Computed values

(101)-oriented alpha-cristobalite SiO₂ with 4.9 Q3 Si-OH surface sites per nm², band of the Si-O stretch of OH bonded to Si (the higher in wavenumber of 2 such; one mode per cell) at the reacting site before the step Hf-O-H* + SiMe3(NMe2) → Hf-O-SiMe3* + HNMe2 (earlier: HfCl4 binds at O-H and loses Cl as HCl, then H2O replaces the grafted group's Cl with OH, releasing HCl (three times)), 1.6 nm² cell by DFT (PBEsol) (remark: not checked against measurements) => infrared intensity I_⊥ (per cell, field perpendicular to the surface plane) 53 km/mol
otherwise H-covered Si(110), band of the Si-Si stretch of SiH3 bonded to Si (mixed with the motion of the slab's own bonds; one mode per cell) at the reacting site after the step Si2H6(g) → SiH3* + SiH3* (at two bonded surface atoms (bare Si and bare Ge)), 1.3 nm² cell by r2SCAN+rVV10 (remark: not checked against measurements; the product may have lower forms; less sure, as it couples to atoms that were held) => infrared intensity I_⊥ (per cell, field perpendicular to the surface plane) 0.0 km/mol
β-Si₃N₄(0001) functionalized with NH₂ at 6.0/nm² and NH at 6.0/nm², band of the free N-H stretch of hydrogen-bonded NH2 bonded to Hf and Si (the higher in wavenumber of 2 such; one mode per cell) at the reacting site after the step N-HfCl(NH2)2* + NH3 → N-Hf(NH2)3* + HCl (earlier: HfCl4 binds at N-H and loses Cl as HCl, then NH3 replaces the grafted group's Cl with NH2, releasing HCl (twice)), 1.5 nm² cell by r2SCAN+rVV10 (remark: not checked against measurements; the product may have lower forms) => infrared intensity I_⊥ (per cell, field perpendicular to the surface plane) 2.8 km/mol
bare monoclinic HfO₂ (1̄11) slab, band of the Hf-O stretch of O bonded to Hf and Mo (mixed with the Mo-Cl stretch of Cl bonded to Mo; one mode per cell) at the reacting site after the step MoCl5 → MoCl4* + Cl*, 1.3 nm² cell by rev-vdW-DF2 (remark: not checked against measurements; the product may have lower forms) => infrared intensity I_⊥ (per cell, field perpendicular to the surface plane) 3.0 km/mol